Calculated properties

[r2SCAN on HSE06 geometries] diamond cubic Si (space group Fd-3m), Au on Si's site next to C on Si's site, charge 0, spin 1/2, about Cs symmetry, nucleus: Si with 3 Si at 2.35 Å and 1 Au at 2.52 Å, with the most spin: atomic spin population (Voronoi partitioning) = 0.267 electrons
[DD-PBE0 on HSE06 geometries] 3C-SiC (space group F-43m), vacancy of Si, 3C polytype, charge +1, spin 1/2, about C2v symmetry, nucleus: Si with 4 C at 1.86 to 1.90 Å, 3.72 Å from the atom with the most spin, mean of 4 alike (remark: a lower, rearranged state exists; the state is in doubt; may be spin-contaminated): atomic spin population (Voronoi partitioning) = -0.004 electrons